Compound, Space group, Case, Theory, Remark, Result
Mg8 S7 Se1, P3m1, -, PBE+D3, -, m_h* (harmonic average over directions) 0.720 m_e
Mo1 S2 Se2 W1, P3m1, -1.2% biaxial strain in the (0001) plane, SevenNet-l3i5+D3(BJ) (machine-learned potential), without LO-TO splitting, highest-frequency Γ mode without LO–TO splitting 427 cm^-1
Mn2 Se4 Zn1, Fd3̄m, +1.2% biaxial strain in the (001) plane, MACE-MPA-0 (machine-learned potential), -, strain energy per atom 1.007 meV per atom; avg. in-plane stress (+ = tension) 0.614 GPa
Al3 Co2 Fe1 Ni2, I4mm, "+1.6% uniaxial strain along [100], other dimensions held", EAM (force field), -, strain energy per atom 2.018 meV per atom; σ_uniaxial (tensile > 0) 3.075 GPa